{"formula": "amorphous InGaO_x (In/Ga = 1/5)", "case": "O atom (bonded to 1 In and 2 Ga; 2.97 Å from the defect) at an O vacancy (charge +2; the missing O was bonded to 1 In and 2 Ga; nearest metals Ga at 2.2 Å, In at 2.3 Å, Ga at 2.7 Å, Ga at 2.9 Å and Ga at 3.3 Å)", "xc": "LAK on r2SCAN geometries", "remark": "such values missed their lab check; a learned potential made the glass", "¹⁷O quadrupolar coupling constant C_Q [MHz]": 3.30}
{"formula": "amorphous indium gallium zinc oxide with an atomic ratio of In:Ga:Zn = 1:4:1", "case": "O atom (bonded to 1 In and 2 Ga at 1.81 to 2.09 Å), pristine, quenched model 8", "xc": "r2SCAN meta-GGA", "remark": "such values missed their lab check; a learned potential made the glass", "¹⁷O quadrupolar coupling constant C_Q [MHz]": 4.58, "electric field gradient asymmetry parameter": 0.15}
{"formula": "amorphous InGaO_x (In/Ga = 2/1)", "case": "O atom (bonded to 3 Ga; 3.38 Å from the defect) at interstitial H (charge -1; as a hydroxyl; nearest metals Ga at 2.4 Å, In at 2.7 Å, In at 2.8 Å, Ga at 2.8 Å and In at 3.0 Å)", "xc": "LAK on r2SCAN geometries", "remark": "such values missed their lab check; a learned potential made the glass; it may ionize in a larger cell; metals trap two of the electrons, and in HSE06 such forms are almost never as stable as charge +1", "¹⁷O quadrupolar coupling constant C_Q [MHz]": 5.05}
{"formula": "amorphous InZnO_x (In/Zn = 5/1)", "case": "O atom (bonded to 3 In and 1 Zn; 3.21 Å from the defect) at an O vacancy (charge +2; the missing O was bonded to 3 In; nearest metals In at 2.3 Å, In at 2.5 Å, In at 2.8 Å, In at 3.2 Å and In at 3.2 Å)", "xc": "HSE06 on r2SCAN geometries", "remark": "such values missed their lab check; a learned potential made the glass", "¹⁷O quadrupolar coupling constant C_Q [MHz]": -3.34}
{"formula": "amorphous indium gallium zinc oxide with an atomic ratio of In:Ga:Zn = 2:1:3", "case": "O atom (bonded to 1 In, 2 Ga and 1 Zn; 2.94 Å from the defect) at interstitial H (charge +1; as a hydroxyl; nearest metals In at 2.6 Å, Ga at 2.6 Å, In at 2.7 Å, In at 3.1 Å and In at 3.2 Å)", "xc": "r2SCAN meta-GGA", "remark": "such values missed their lab check; a learned potential made the glass; includes a lasting rearrangement of the glass", "¹⁷O quadrupolar coupling constant C_Q [MHz]": 3.31, "electric field gradient asymmetry parameter": 0.62}
{"formula": "amorphous Ga2O3", "case": "O atom (bonded to 3 Ga; 3.18 Å from the defect) at an O vacancy (charge +2; the missing O was bonded to 3 Ga; nearest metals Ga at 1.6 Å, Ga at 2.1 Å, Ga at 2.2 Å, Ga at 3.1 Å and Ga at 3.3 Å)", "xc": "r2SCAN meta-GGA", "remark": "such values missed their lab check; a learned potential made the glass; includes a lasting rearrangement of the glass", "¹⁷O quadrupolar coupling constant C_Q [MHz]": 3.78, "electric field gradient asymmetry parameter": 0.86}
{"formula": "amorphous In-Zn oxide (In:Zn = 1:2)", "case": "O atom (bonded to 1 In and 3 Zn; 3.17 Å from the defect) at interstitial H (charge -1; as a hydroxyl; nearest metals Zn at 2.2 Å, Zn at 2.5 Å, Zn at 2.6 Å, In at 2.8 Å and In at 2.9 Å)", "xc": "LAK on r2SCAN geometries", "remark": "such values missed their lab check; a learned potential made the glass; it may ionize in a larger cell; metals trap two of the electrons, and in HSE06 such forms are almost never as stable as charge +1", "¹⁷O quadrupolar coupling constant C_Q [MHz]": 3.45}
{"formula": "amorphous indium gallium zinc oxide with an atomic ratio of In:Ga:Zn = 1:2:1", "case": "O atom (bonded to 3 Ga; 3.26 Å from the defect) at interstitial H (charge -1; as a hydroxyl; nearest metals Ga at 2.4 Å, Ga at 2.5 Å, In at 3.1 Å, Ga at 3.3 Å and Ga at 3.3 Å)", "xc": "HSE06 on r2SCAN geometries", "remark": "such values missed their lab check; a learned potential made the glass; metals trap two of the electrons, and in HSE06 such forms are almost never as stable as charge +1; includes a lasting rearrangement of the glass", "¹⁷O quadrupolar coupling constant C_Q [MHz]": 6.12}
{"formula": "amorphous indium gallium zinc oxide with an atomic ratio of In:Ga:Zn = 10:1:1", "case": "O atom (bonded to 2 In and 1 Ga; 3.40 Å from the defect) at an O vacancy (charge +2; the missing O was bonded to 2 In and 1 Zn; nearest metals Zn at 1.7 Å, In at 2.5 Å, In at 2.6 Å, In at 3.4 Å and In at 3.5 Å)", "xc": "LAK on r2SCAN geometries", "remark": "such values missed their lab check; a learned potential made the glass", "¹⁷O quadrupolar coupling constant C_Q [MHz]": 4.45}
{"formula": "amorphous GaZnO_x (Ga/Zn = 5/1)", "case": "O atom (bonded to 3 Ga at 1.81 to 1.96 Å), pristine, quenched model 4", "xc": "r2SCAN meta-GGA", "remark": "such values missed their lab check; a learned potential made the glass", "¹⁷O quadrupolar coupling constant C_Q [MHz]": 5.20, "electric field gradient asymmetry parameter": 0.35}
{"formula": "am-In2O3", "case": "O atom (bonded to 4 In; 2.44 Å from the defect) at interstitial H (charge -1; as a hydroxyl; nearest metals In at 2.6 Å, In at 2.7 Å, In at 2.7 Å, In at 2.9 Å and In at 2.9 Å)", "xc": "r2SCAN meta-GGA", "remark": "such values missed their lab check; a learned potential made the glass; metals trap two of the electrons, and in HSE06 such forms are almost never as stable as charge +1; includes a lasting rearrangement of the glass", "¹⁷O quadrupolar coupling constant C_Q [MHz]": 4.52, "electric field gradient asymmetry parameter": 0.32}
{"formula": "amorphous indium gallium zinc oxide with an atomic ratio of In:Ga:Zn = 3:2:1", "case": "O atom (bonded to 4 In; 2.51 Å from the defect) at interstitial H (charge -1; as H on metal; nearest metals In at 1.9 Å, In at 2.2 Å, In at 2.7 Å, In at 2.8 Å and Ga at 2.9 Å)", "xc": "r2SCAN meta-GGA", "remark": "such values missed their lab check; a learned potential made the glass; usually not the lowest form at this charge", "¹⁷O quadrupolar coupling constant C_Q [MHz]": 2.61, "electric field gradient asymmetry parameter": 0.66}
{"formula": "amorphous InGaO_x (In/Ga = 1/2)", "case": "O atom (bonded to 2 In and 1 Ga; 3.61 Å from the defect) at interstitial H (charge -1; as a hydroxyl; nearest metals In at 2.5 Å, In at 2.5 Å, Ga at 2.5 Å, Ga at 2.6 Å and In at 2.6 Å)", "xc": "HSE06 on r2SCAN geometries", "remark": "such values missed their lab check; a learned potential made the glass; metals trap two of the electrons, and in HSE06 such forms are almost never as stable as charge +1", "¹⁷O quadrupolar coupling constant C_Q [MHz]": 5.60}
{"formula": "amorphous InZnO_x (In/Zn = 2/1)", "case": "O atom (bonded to 3 In and 1 Zn; 3.10 Å from the defect) at an O vacancy holding one H (charge +1; as H on metal; the missing O was bonded to 3 In; nearest metals In at 2.1 Å, In at 2.2 Å, In at 2.5 Å, Zn at 3.1 Å and Zn at 3.1 Å)", "xc": "HSE06 on r2SCAN geometries", "remark": "such values missed their lab check; a learned potential made the glass", "¹⁷O quadrupolar coupling constant C_Q [MHz]": 5.33}
{"formula": "amorphous InZnO_x (In/Zn = 1/5)", "case": "O atom (of a hydroxyl; neighbours Zn at 1.99 Å (which has 5 O), Zn at 2.03 Å (4 O), In at 2.57 Å (4 O); H at 0.994 Å; 0.99 Å from the defect) at interstitial H (charge -1; as a hydroxyl; nearest metals Zn at 2.4 Å, Zn at 2.4 Å, Zn at 2.7 Å, Zn at 2.7 Å and Zn at 3.0 Å)", "xc": "HSE06 on r2SCAN geometries", "remark": "such values missed their lab check; a learned potential made the glass; it may ionize in a larger cell; metals trap two of the electrons, and in HSE06 such forms are almost never as stable as charge +1; includes a lasting rearrangement of the glass; the sign means little, as η is near 1", "¹⁷O quadrupolar coupling constant C_Q [MHz]": 4.03, "electric field gradient asymmetry parameter": 0.98}
{"formula": "amorphous GaZnO_x (Ga/Zn = 2/1)", "case": "O atom (bonded to 2 Ga and 1 Zn at 1.81 to 2.01 Å), pristine, quenched model 5", "xc": "r2SCAN meta-GGA", "remark": "such values missed their lab check; a learned potential made the glass", "¹⁷O quadrupolar coupling constant C_Q [MHz]": 5.39, "electric field gradient asymmetry parameter": 0.58}
{"formula": "amorphous GaZnO_x (Ga/Zn = 1/2)", "case": "O atom (bonded to 1 Ga and 2 Zn; 3.15 Å from the defect) at an O vacancy (charge +2; the missing O was bonded to 1 Ga and 2 Zn; nearest metals Zn at 2.4 Å, Ga at 2.4 Å, Zn at 3.0 Å, Zn at 3.2 Å and Zn at 3.5 Å)", "xc": "LAK on r2SCAN geometries", "remark": "such values missed their lab check; a learned potential made the glass", "¹⁷O quadrupolar coupling constant C_Q [MHz]": 4.45}
{"formula": "amorphous indium gallium zinc oxide with an atomic ratio of In:Ga:Zn = 2:3:1", "case": "O atom (bonded to 1 In and 2 Ga; to 2 In and 1 Ga without the defect; 3.00 Å from the defect) at an O vacancy holding two H (charge 0; as two H on metals; the missing O was bonded to 1 In, 2 Ga and 1 Zn; nearest metals Ga at 2.0 Å, Ga at 2.2 Å, In at 2.3 Å, Zn at 2.8 Å and Ga at 3.4 Å)", "xc": "LAK on r2SCAN geometries", "remark": "such values missed their lab check; a learned potential made the glass", "¹⁷O quadrupolar coupling constant C_Q [MHz]": -3.44}
{"formula": "amorphous InGaZnO4 of low density (5.53 g/cm³)", "case": "O atom (bonded to 2 In and 2 Ga; 2.74 Å from the defect) at an O vacancy with one H 3.2 Å away (charge -1; as H on metal; the missing O was bonded to 3 In and 1 Ga; the metals nearest to the vacant site are Zn at 1.4 Å, In at 1.8 Å, In at 2.3 Å, Ga at 3.0 Å and Ga at 3.5 Å)", "xc": "HSE06 on r2SCAN geometries", "remark": "such values missed their lab check; a learned potential made the glass; metals trap two of the electrons, and in HSE06 such forms are almost never as stable as charge +1; includes a lasting rearrangement of the glass; the sign means little, as η is near 1", "¹⁷O quadrupolar coupling constant C_Q [MHz]": -3.31}
{"formula": "amorphous GaZnO_x (Ga/Zn = 1/5)", "case": "O atom (bonded to 5 Zn at 1.98 to 2.20 Å), pristine, quenched model 7", "xc": "HSE06 on r2SCAN geometries", "remark": "such values missed their lab check; a learned potential made the glass", "¹⁷O quadrupolar coupling constant C_Q [MHz]": 2.31}
{"formula": "amorphous In-Ga-Zn oxide (In:Ga:Zn = 5:1:6)", "case": "O atom (bonded to 2 In and 2 Zn; 2.83 Å from the defect) at an O vacancy holding one H (charge +1; as H on metal; the missing O was bonded to 4 Zn; nearest metals Zn at 1.9 Å, Zn at 1.9 Å, Zn at 1.9 Å, Zn at 2.2 Å and Ga at 3.4 Å)", "xc": "r2SCAN meta-GGA", "remark": "such values missed their lab check; a learned potential made the glass; the sign means little, as η is near 1", "¹⁷O quadrupolar coupling constant C_Q [MHz]": -4.21, "electric field gradient asymmetry parameter": 1}
{"formula": "amorphous In-Ga-Zn oxide (In:Ga:Zn = 1:1:2)", "case": "O atom (bonded to 3 In and 1 Zn; 2.86 Å from the defect) at an O vacancy (charge +2; the missing O was bonded to 2 In and 2 Zn; nearest metals Zn at 1.8 Å, In at 2.3 Å, In at 2.3 Å, Zn at 2.8 Å and Ga at 3.3 Å)", "xc": "r2SCAN meta-GGA", "remark": "such values missed their lab check; a learned potential made the glass", "¹⁷O quadrupolar coupling constant C_Q [MHz]": -2.24, "electric field gradient asymmetry parameter": 0.76}
{"formula": "amorphous indium gallium zinc oxide with an atomic ratio of In:Ga:Zn = 4:1:1", "case": "O atom (neighbours In at 2.10 Å (which has 6 O), In at 2.22 Å (6 O), In at 2.24 Å (6 O), In at 2.30 Å (5 O); 2.74 Å from the defect) at an O vacancy holding one H (charge -1; as H on metal; the missing O was bonded to 4 In; nearest metals In at 1.9 Å, In at 1.9 Å, In at 2.2 Å, In at 2.7 Å and In at 3.9 Å)", "xc": "r2SCAN meta-GGA", "remark": "such values missed their lab check; a learned potential made the glass; it may ionize in a larger cell; metals trap two of the electrons, and in HSE06 such forms are almost never as stable as charge +1", "¹⁷O quadrupolar coupling constant C_Q [MHz]": -2.95, "electric field gradient asymmetry parameter": 0.49}
{"formula": "amorphous InZnO_x (In/Zn = 1/3)", "case": "O atom (bonded to 1 In and 3 Zn; 3.89 Å from the defect) at interstitial H (charge +1; as a hydroxyl; nearest metals Zn at 2.2 Å, Zn at 2.3 Å, Zn at 2.5 Å, Zn at 2.7 Å and Zn at 2.7 Å)", "xc": "r2SCAN meta-GGA", "remark": "such values missed their lab check; a learned potential made the glass", "¹⁷O quadrupolar coupling constant C_Q [MHz]": -2.17, "electric field gradient asymmetry parameter": 0.41}